crystal, symmetry, case, functional, result
Be2Zr (11-20), P6/mmm, 9.5 Å film, hybrid DFT (HSE06), average DOS within approximately ±0.2 eV of the Fermi level 0.746 states/eV per atom
Fe3Co4, Fmmm, -, DFT (r2SCAN), mass per unit volume 8.493 g/cm^3; ⟨dNN⟩ 2.455 Å; mean interatomic distance between iron and its 12 nearest neighbouring atoms 2.552 Å